Calculated properties

Task: estimate the HSE06+D3 result for a 2D sheet of AuPS2 [No. 6] (N = 3 layers).
Answer: calculated smallest direct gap 1.396 eV

Task: estimate the DFT-PBEsol result for a neutral Ni vacancy (next to 2 Au and 6 Sn) in InAuNiSn [No. 156] (periodic cell with 36 atoms).
Answer: density of states N(E) averaged over approximately E_F ± 0.4 eV 0.481 states/eV per atom